Simulation summary

| Crystal | Space group | Case | Functional | Remark | Result |
|---|---|---|---|---|---|
| amorphous multicomponent oxide with In, Ga and Zn cations in a mole ratio of 2:1:1 | - | In atom (neighbours O at 2.03, 2.11, 2.13 and 2.38 Å; nearest metal In at 3.14 Å; 1.42 Å from the defect) with the most spin in its sphere at an O vacancy (charge +1; the missing O was bonded to 3 In and 1 Zn; nearest metals In at 1.4 Å, In at 2.5 Å, In at 2.6 Å, Zn at 2.6 Å and Zn at 3.6 Å) | HSE06 on r2SCAN geometries | a learned potential made the glass; it may ionize in a larger cell; this form is never the stable one in HSE06 | net s spin on the atom (in its PAW sphere) 0.146 electrons; net p spin on the atom (in its PAW sphere) 0.049 electrons; net d spin on the atom (in its PAW sphere) 0.003 electrons |
| otherwise H-terminated Si(001)-(2×1) | - | reaction Br* + H* → HBr(g) (recombinative desorption) at the two atoms of one dimer (Ge-Br and Ge-H), in-plane supercell area 2.36 nm² | ωB97M-V//r2SCAN+rVV10 with a CCSD(T) cluster correction | not checked against measurements | reaction energy (to the separated products) 2.40 eV; reaction energy (to the adsorbed products, before desorption) 2.04 eV; desorption energy of the gaseous product 0.36 eV |
| dissociation of adsorbed Cu(CH3C(O)CHC(CH2)O) into adsorbed Cu and adsorbed CH3C(O)CHC(CH2)O on Al-terminated θ-CuAl2(001) | - | - | RPBE//rev-vdW-DF2 | this method puts whole depositions too far uphill; the surface itself rearranges | reaction energy (each species adsorbed separately) -0.48 eV |
| second intermediate in the aqueous cleavage of the Si-N bond of Si(NH2)F2-NHSiH3 (a cluster model of silicon nitride) by F⁻ | - | 3 further explicit waters, etchant at 1 mol/L, associative path; at this point: adduct | ωB97M-V/SMD//B3LYP-D4 | - | Si-N Wiberg bond order (bond to the leaving group) 0.74; intrinsic atomic orbital charge on the central Si 1.87 e; intrinsic atomic orbital charge on the leaving N -1.19 e; Si-O Wiberg bond order (new bond) 0.69 |
| aluminum antimonide | F-43m | Al-site Mo, best-case growth conditions for incorporation, μ_Mo = -0.18 eV and μ_Al = -0.48 eV with the elemental standard states as zero | r2SCAN+rVV10 with HSE06 band edges | not checked against measurements | formation energy with Fermi level at valence band top (charge +1) 2.13 eV; formation energy with Fermi level at valence band top (charge 0) 2.95 eV; formation energy with Fermi level at valence band top (charge -1) 4.30 eV; formation energy with Fermi level at valence band top (charge -2) 5.57 eV; formation energy with Fermi level at valence band top (charge -3) 7.51 eV; formation energy with Fermi level in mid gap 2.95 eV |
| gaseous CHF2CF2CHF2 | - | name: 1,1,2,2,3,3-hexafluoropropane | binary-encounter-Bethe (BEB) theory on Hartree-Fock orbitals with an ωB97M-V threshold | not checked against measurements; its ionization threshold is unsure | total electron-impact ionization cross section at 15 eV 0.118 Å²; total electron-impact ionization cross section at 20 eV 0.691 Å²; total electron-impact ionization cross section at 30 eV 3.53 Å²; total electron-impact ionization cross section at 50 eV 7.36 Å²; total electron-impact ionization cross section at 70 eV 9.15 Å²; total electron-impact ionization cross section at 100 eV 10.1 Å² |
| OH-terminated amorphous Al2O3 (7.2 OH nm⁻²) | - | reaction [C2H3O2]* + Mo(C6H6)2 → [C2H3O2]Mo(C6H6)* + C6H6 at a full inhibitor layer of acetic acid (bound by AcOH + OH* → C2H3O2* + H2O; 5.4 per nm²), 1.11 nm² supercell, gas pressure 10 Pa | transition-state theory on rev-vdW-DF2//r2SCAN+rVV10 | not checked against measurements; a structure isn't fully relaxed; from a constrained structure, not a true saddle; one patch of a glass that a learned potential made; the reference layer relaxed to a lower form; the slab has a lower form; with estimated vibrations | log10 of the reaction probability per collision (250 °C) -13.7 |
| unpassivated silicon (100) in the p(2×2) tilted-dimer structure | - | surface Si atom (bonded to 3 Si, and to N of the adsorbate; 0.3 Å below the adsorbate-free surface's top heavy atom) beside the adsorbed product of the step HfCp(NMe2)3 → Hf(C5H5)(NMe2)2* + NMe2*, adsorbate coverage of 0.85 per nm² | PBEsol ΔSCF on r2SCAN+rVV10 geometries | its lab check passed, but had no case like this; the product may have lower forms | core-level Si 2p3/2 binding energy (from the vacuum level of the adsorbate-free surface, calibrated to one measured line) 104.97 eV; core-level Si 2p3/2 binding-energy shift (relative to the substrate's own line) 0.63 eV |
| the reaction Ru(PhEt)(chd)* → Ru(cyclo[CH2CHCHCHCHCH])(PhEt)* + H* on Ru(0001) precovered with 7.5 NH per nm² | - | 1.59 nm² cell, PhEt: ethylbenzene, chd: 1,3-cyclohexadiene | harmonic transition-state theory on r2SCAN+rVV10//rev-vdW-DF2 | the same calculation in rev-vdW-DF2 missed its lab check on clean surfaces' barriers; may be too fast, as any rise to the separated fragments isn't counted | log10 of the forward rate constant in s⁻¹ (200 °C) 6.7; log10 of the forward rate constant in s⁻¹ (300 °C) 7.7; log10 of the forward rate constant in s⁻¹ (400 °C) 8.5 |
| gas-phase dissociative ionization e⁻ + TiEtCl2 → TiEtCl + Cl⁺ + 2 e⁻ | - | - | B2GP-PLYP-D3(BJ)//ωB97X-D3(BJ) | not checked against measurements | thermochemical threshold energy at 0 K 17.74 eV |
| hydrogenated amorphous silicon carbide (SiC:H) with 42% H (modelled as Si40C44H60) | - | reaction Si-C + H2 → Si-H + H-C of one molecule with one Si-C bond, at one 1.89 Å bond picked as typical, with the attacked Si bonded to 4 C, and the leaving C to 2 H and 2 Si at angles of 105°, 107° and 115° to the bond | PBE0-D3(BJ) on r2SCAN+rVV10 geometries | barely checked against measurements; the glass is a bond-switching model; probably about 0.2 eV too low, to judge by coupled cluster on molecules; the highest of 2 saddles | transition-state energy (relative to the free gas and the empty glass) 2.93 eV; activation barrier (from the molecule's lowest state beside the bond) 3.01 eV |
| m-hafnia | - | C–Si complex (C_O–Si_Hf), charge +4, at a 3-fold site of O, C1 symmetry, local vibrational mode: the 3rd highest of 3 | r2SCAN | may lie within the host's longitudinal optical band | share of the mode's kinetic energy (on an O 1.26 Å from the defect's C) 0.26; share of the mode's kinetic energy (on an O 1.30 Å from the defect's C) 0.26; share of the mode's kinetic energy (on the defect's Si) 0.19; share of the mode's kinetic energy (on the defect's C) 0.15; share of the mode's kinetic energy (on an O 1.70 Å from the defect's Si) 0.07 |
| superlattice of alternating rutile TiO2 and HfO2 layers in the (110) orientation | - | repeat unit of 1 then 1 cation planes, zero applied stress, Pm symmetry, ideal rutile parent-cell axes, a ≤ b | LDA | not checked against measurements; undoped rutile TiO2 comes out much too soft | mean polar displacement of Ti along a 0.126 Å; mean polar displacement of Ti along b 0.126 Å; mean polar displacement of Ti along c 0.089 Å |
| gas-phase dissociative ionization e⁻ + In(OMe)3 → In(OMe)2⁺ + OCH3 + 2 e⁻ | - | - | B2GP-PLYP-D3(BJ)//ωB97X-D3(BJ) | not checked against measurements | thermochemical threshold energy at 0 K 10.20 eV |
| 4H-silicon carbide | - | C–O complex (C_i–O_i), 4H, q = 0, C1 defect symmetry | RPBE at r2SCAN's lattice | - | mean distance from C to 2 C neighbours (for the defect's C) 1.524 Å; bond length O-C (at the defect) 1.478 Å |
| gaseous AgCl(C2H4) | - | name: chloro(ethylene)silver | ωB97M-V//ωB97X-D3(BJ) | - | Cl 3p share of the orbital emptied by vertical ionization 91 %; Ag 4d share of the orbital emptied by vertical ionization 8 %; root-mean-square radius of the orbital emptied by vertical ionization 1.4 Å |
| Rh(CH2CHCH2)2* dissociation to Rh(CH2CHCH2)(CH2CHCH)* + H* at the (211) surface of rhodium | - | - | harmonic transition-state theory on RPBE//rev-vdW-DF2 | - | log10 of the forward rate constant in s⁻¹ (200 °C) 8.6; log10 of the forward rate constant in s⁻¹ (300 °C) 9.4; log10 of the forward rate constant in s⁻¹ (400 °C) 10.1; log10 of the backward rate constant in s⁻¹ (300 °C, per site at unit coverages) 6.9 |
| [Cu(H2O)4]⁺(aq) + CH5N(aq) ⇌ [Cu(CH5N)(H2O)3]⁺(aq) + H2O | - | ligand, in any protonation state: methylamine | DLPNO-CCSD(T)/CBS//B3LYP-D4 plus ωB97M-V/SMD solvation with no outer waters | the same calculation in ωB97M-V/SMD missed its lab check; the method's mean absolute error on like measurements is 9.5 log units | log10 of the binding constant at 25 °C 7.6 |
| layered hexagonal (held flat) AlN with In on 16.7% of the cation sites | - | clamped to the wurtzite phase's (0001) plane at +3% biaxial strain, one quasi-random Al40In8N48 cell | PBEsol | not checked against measurements | lattice constant a 3.274 Å; lattice constant c 4.472 Å |
| stack of α-In2Se3-type In2S3 (fourfold side down), α-In2Se3-type In2S3 (fourfold side up) and α-In2Se3-type In2S3 (fourfold side down) (bottom to top) in AbBcA BaCcB CaAbC stacking | - | stacking notation starts at the bottom, capitals mark anions | LDA | not checked against measurements | mean electrostatic potential at layer 2's atoms minus layer 1's (from the bottom) 22.4 mV; mean electrostatic potential at layer 3's atoms minus layer 2's (from the bottom) -9.2 mV |
| wurtzite AlN with 29.2% Sc on the cation sublattice | - | zero external stress, single Al34Sc14N48 SQS cell, lowest-lying free (unconstrained) switching path found, 48-f.u. cell | HSE06 on r2SCAN+rVV10 geometries | not checked against measurements | switching barrier 66.5 meV per formula unit |
| amorphous SiO2 surface with 4.1 OH groups per nm² | - | band of the O-H stretch of OH bonded to Si (2 modes per cell) at the reacting site before the step O-H* + Si(nPr)Cl3 → O-Si(nPr)Cl2* + HCl, 1.5 nm² per periodic cell | PBEsol | not checked against measurements; one small patch, and a learned potential made the glass | infrared intensity (per cell, field normal to the surface) 67 km/mol |
| an adlayer of SiH on Pt(111) | - | 1.29 nm² cell | rev-vdW-DF2 | - | work function (0.8 per nm²) 5.63 eV; mean Bader charge per adsorbate (0.8 per nm²) 1.43 e; work function (2.3 per nm²) 5.08 eV; mean Bader charge per adsorbate (2.3 per nm²) 1.43 e; work function (4.7 per nm²) 4.97 eV; mean Bader charge per adsorbate (4.7 per nm²) 1.32 e |
| N on O's site in amorphous Ga-Zn oxide (Ga:Zn = 1:2) | - | at an O site originally bonded to Ga at 1.82 Å, Zn at 1.92 Å, Zn at 1.99 Å | HSE06 | a learned potential made the glass; not checked against measurements, and a related check on crystals missed; one site in one model | transition level above valence band (+1/-1) 1.41 eV |